Simulation summary

TaVC₂ (R3̄m, No. 166) by r2SCAN meta-GGA => L* (CIELAB colour) 73, CIELAB a* 1, b* value 5, colour coordinate C* (CIELAB) 5
La₃Rh₂Cu₂Ge₂Si₂ (Immm, No. 71) by r2SCAN meta-GGA => L* (CIELAB colour) 72, CIELAB a* 1, b* value 3, colour coordinate C* (CIELAB) 3
La₄BiAs₂Se (P2/m, No. 10) by r²SCAN+rVV10 => L* (CIELAB colour) 63, CIELAB a* 0.00, b* value -2, colour coordinate C* (CIELAB) 2
YCuAu (Cmcm, No. 63) by r2SCAN meta-GGA => L* (CIELAB colour) 73, CIELAB a* -2, b* value -3, colour coordinate C* (CIELAB) 3
Ti₃TaMn₂ (P4/mmm, No. 123) by r2SCAN meta-GGA => L* (CIELAB colour) 77, CIELAB a* 1, b* value -1, colour coordinate C* (CIELAB) 2
Li₂BaZn₂Si₂ (R3̄m, No. 166) by r2SCAN meta-GGA => L* (CIELAB colour) 65, CIELAB a* 3, b* value -6, colour coordinate C* (CIELAB) 7
Ta₄AuC₂P (P6̄m2, No. 187) by r2SCAN meta-GGA => L* (CIELAB colour) 78, CIELAB a* -1, b* value 7, colour coordinate C* (CIELAB) 7
C15 ZrFe₂ (Fd3̄m, No. 227) by r2SCAN meta-GGA => L* (CIELAB colour) 81, CIELAB a* -3, b* value 5, colour coordinate C* (CIELAB) 6
SrNiAl3 (Pnma) by r2SCAN meta-GGA => L* (CIELAB colour) 77, CIELAB a* 4, b* value -2, colour coordinate C* (CIELAB) 4
Pt₃Au₅ (P2/m, No. 10) by r2SCAN meta-GGA => L* (CIELAB colour) 84, CIELAB a* 1, b* value 6, colour coordinate C* (CIELAB) 7
NbV₃Cr₄ (P4/mmm, No. 123) by r2SCAN meta-GGA => L* (CIELAB colour) 79, CIELAB a* -1, b* value -4, colour coordinate C* (CIELAB) 4
Sc₃C₂F (Immm, No. 71) by r2SCAN meta-GGA => L* (CIELAB colour) 64, CIELAB a* 0.00, b* value 4, colour coordinate C* (CIELAB) 4
Mg₂Pd₅Bi (I4/mmm, No. 139) by r2SCAN meta-GGA => L* (CIELAB colour) 82, CIELAB a* -1, b* value 4, colour coordinate C* (CIELAB) 4
Gd (Cmme, No. 67) by r2SCAN meta-GGA => L* (CIELAB colour) 78, CIELAB a* 1, b* value 6, colour coordinate C* (CIELAB) 6
SrPt2Bi4 (P42/mnm) by r²SCAN+rVV10 => L* (CIELAB colour) 80, CIELAB a* 0.00, b* value 6, colour coordinate C* (CIELAB) 6
FrInBi2 (C2/c) by r²SCAN+rVV10 => L* (CIELAB colour) 72, CIELAB a* -3, b* value -3, colour coordinate C* (CIELAB) 4
FeIr (Pm-3m) by r2SCAN meta-GGA => L* (CIELAB colour) 85, CIELAB a* -5, b* value 1, colour coordinate C* (CIELAB) 5
CuHg2GaSe4 (I-4) by r²SCAN+rVV10 => L* (CIELAB colour) 63, CIELAB a* 2, b* value 6, colour coordinate C* (CIELAB) 6
Ba2Zn4In3Al (P-4m2) by r2SCAN meta-GGA => L* (CIELAB colour) 79, CIELAB a* 2, b* value -1, colour coordinate C* (CIELAB) 2
SrAuSb (P6₃/mmc, No. 194) by r²SCAN+rVV10 => L* (CIELAB colour) 77, CIELAB a* 0.00, b* value 2, colour coordinate C* (CIELAB) 2
Zr₂Ni₃Ge (P6₃/mmc, No. 194) by r2SCAN meta-GGA => L* (CIELAB colour) 80, CIELAB a* 0.00, b* value 3, colour coordinate C* (CIELAB) 3
V₂RhAu (P4/mmm, No. 123) by r2SCAN meta-GGA => L* (CIELAB colour) 81, CIELAB a* -1, b* value -2, colour coordinate C* (CIELAB) 3
SrScIrO₆ (P312, No. 149) by r2SCAN meta-GGA => L* (CIELAB colour) 62, CIELAB a* 1, b* value -3, colour coordinate C* (CIELAB) 3
LaAuIn₄ (Cmcm, No. 63) by r2SCAN meta-GGA => L* (CIELAB colour) 83, CIELAB a* 1, b* value 0.00, colour coordinate C* (CIELAB) 1
Hf₅AuSb₃ (P6₃/mcm, No. 193) by r2SCAN meta-GGA => L* (CIELAB colour) 77, CIELAB a* -1, b* value 6, colour coordinate C* (CIELAB) 6
BaSr₂LaSe₄ (P2/m, No. 10) by r²SCAN+rVV10 => L* (CIELAB colour) 39, CIELAB a* -2, b* value -12, colour coordinate C* (CIELAB) 12
Y6SnTe3S2 (C2/m) by r²SCAN+rVV10 => L* (CIELAB colour) 64, CIELAB a* -1, b* value 2, colour coordinate C* (CIELAB) 2
BaSr₂Al₄ (Immm, No. 71) by r2SCAN meta-GGA => L* (CIELAB colour) 71, CIELAB a* 0.00, b* value 0.00, colour coordinate C* (CIELAB) 0.00
Mn₂CuAl (P4mm, No. 99) by r2SCAN meta-GGA => L* (CIELAB colour) 76, CIELAB a* 1, b* value 1, colour coordinate C* (CIELAB) 2
BiSc₄N₃ (P6₃/mmc, No. 194) by r2SCAN meta-GGA => L* (CIELAB colour) 69, CIELAB a* 4, b* value 18, colour coordinate C* (CIELAB) 18
Hf₂PtAu₆ (C2/m, No. 12) by r2SCAN meta-GGA => L* (CIELAB colour) 76, CIELAB a* 1, b* value 1, colour coordinate C* (CIELAB) 2
Hg2TlBr (Cmcm) by r²SCAN+rVV10 => L* (CIELAB colour) 74, CIELAB a* -4, b* value -7, colour coordinate C* (CIELAB) 8